{"compound": "Co(acac)2 adsorbed on α-cristobalite SiO2(101) with 4.9 single silanols per nm²", "system": "coverage 0.61 per nm², intact", "method": "rev-vdW-DF2//r2SCAN+rVV10", "remark": "the same calculation in r2SCAN+rVV10 missed its lab check", "adsorption energy (negative if bound) [eV]": -1.19}